Computed values

Mg2C3 (dimagnesium tricarbide) [C2/m, monoclinic]
functional: LDA
calculated smallest valence-to-conduction band gap at the same k-point: 2.447 eV

Ag3F7Si [Cm, monoclinic]
functional: MS0
calculated smallest valence-to-conduction band gap at the same k-point: 1.651 eV

Ga2S2Se [Imm2, orthorhombic]
functional: PBEsol
calculated smallest valence-to-conduction band gap at the same k-point: 0.710 eV

BiNaSTe [R3m, rhombohedral]
functional: DSH
calculated smallest valence-to-conduction band gap at the same k-point: 2.216 eV

monoclinic indium(II) selenide
functional: optB86b-vdW
calculated smallest valence-to-conduction band gap at the same k-point: 0.996 eV
measured: InSe (rhombohedral, R3m): smallest direct gap = 1.35 eV

As4Ga3In4P3 [R3m, rhombohedral], uniaxially strained by -1.5% along [0001]
functional: PBE0
calculated smallest valence-to-conduction band gap at the same k-point: 1.379 eV
E_strain: 2.212 meV per atom
applied uniaxial stress (σ > 0 for tension): -1.897 GPa

ordered AlP0.25Sb0.75 [I-42m, tetragonal], at the lattice parameters of Al4AsSb3
functional: HSE06
calculated smallest valence-to-conduction band gap at the same k-point: 1.682 eV

LiPSr [P-6m2, hexagonal]
functional: sX-LDA
calculated smallest valence-to-conduction band gap at the same k-point: 1.329 eV

Mg2OS [Pmmn, orthorhombic]
functional: PBEsol+D3
calculated smallest valence-to-conduction band gap at the same k-point: 3.203 eV

MgN4SnY2 [I-42m, tetragonal]
functional: evGW0@r2SCAN
calculated smallest valence-to-conduction band gap at the same k-point: 2.933 eV

tetragonal lead(II) titanate, applied [100]–[001] shear of +3.6%
functional: PBE0-1/3
calculated smallest valence-to-conduction band gap at the same k-point: 5.238 eV

BaBiHgRb [F-43m, cubic], at the lattice parameters of KBaHgBi
functional: r2SCAN
calculated smallest valence-to-conduction band gap at the same k-point: 1.276 eV

GaIn2Na3O6 [P-31m, trigonal]
functional: GW (G₀W₀@r2SCAN)
calculated smallest valence-to-conduction band gap at the same k-point: 4.188 eV

CdYAsSe [R3m]
functional: HSE06
calculated smallest valence-to-conduction band gap at the same k-point: 2.324 eV
hole eff. mass (directional harmonic avg.): 1.400 m_e

K2RbSc3Se6 [Cm, monoclinic]
functional: DD-r2SCANH
calculated smallest valence-to-conduction band gap at the same k-point: 3.500 eV

Cs2PdSe2 [Immm, orthorhombic]
functional: evGW0@r2SCAN
calculated smallest valence-to-conduction band gap at the same k-point: 2.854 eV

Tl2ZrF6 [P-3m1], +2% biaxial strain in the (0001) plane
functional: HISS
calculated smallest valence-to-conduction band gap at the same k-point: 6.736 eV

ordered CdBr1.5Cl1.5 [C2, monoclinic], at a pressure of 1.5 GPa
functional: TASK
calculated smallest valence-to-conduction band gap at the same k-point: 3.112 eV

Rb2TeO4 (rubidium tellurate) [I4/mmm, tetragonal]
functional: PBEsol
calculated smallest valence-to-conduction band gap at the same k-point: 1.897 eV

ordered CuGaS0.5Te1.5 [C2, monoclinic], (001) biaxial strain, ε = -1%
functional: DSH+SOC
calculated smallest valence-to-conduction band gap at the same k-point: 1.650 eV

AgBrCaSe [R-3m, rhombohedral], at the lattice parameters of CaAgSeI
functional: DD-PBE0
calculated smallest valence-to-conduction band gap at the same k-point: 3.191 eV

ordered BeSn0.5Ge0.5P2 [I-4, tetragonal], at the lattice parameters of Be2SnSiP4
functional: HSE06
calculated smallest valence-to-conduction band gap at the same k-point: 1.803 eV

B3 zinc monoxide, uniaxially strained by -2.4% along [001]
functional: rSCAN
calculated smallest valence-to-conduction band gap at the same k-point: 1.086 eV
measured: unstrained ZnO (zinc blende, F-43m): band gap = 3.27 eV

marcasite ferrous disulfide [Pnnm, orthorhombic], (001) biaxial strain, ε = +0.75%
functional: r2SCAN
calculated smallest valence-to-conduction band gap at the same k-point: 1.627 eV

ordered Mg0.5Zn0.5Se [R3m, rhombohedral], at a pressure of 3 GPa
functional: HSE06
calculated smallest valence-to-conduction band gap at the same k-point: 2.957 eV

In2GaSb3 [P3m1]
functional: TASK
remark: doubtful: the gap is so narrow that the bands may be crossed or inverted
calculated smallest valence-to-conduction band gap at the same k-point: 0.025 eV

GaHfIrMg [F-43m, cubic]
functional: r2SCAN
calculated smallest valence-to-conduction band gap at the same k-point: 1.440 eV

Ga3AlBAs5 [R3m], on the lattice of Ga3AlBP5
functional: HISS
calculated smallest valence-to-conduction band gap at the same k-point: 1.401 eV

Cl4NaOV [C2, monoclinic]
functional: DD-r2SCANH+SOC
calculated smallest valence-to-conduction band gap at the same k-point: 3.195 eV

tetragonal zircon BiVO4 [I41/amd], +0.8% uniaxial strain along [100]
functional: r2SCAN
calculated smallest valence-to-conduction band gap at the same k-point: 2.904 eV

Br2IIn [P-1, triclinic], at a pressure of 2 GPa
functional: r2SCAN+rVV10
calculated smallest valence-to-conduction band gap at the same k-point: 2.501 eV

Al3PSb2 [P3m1, trigonal]
functional: mTASK
calculated smallest valence-to-conduction band gap at the same k-point: 1.822 eV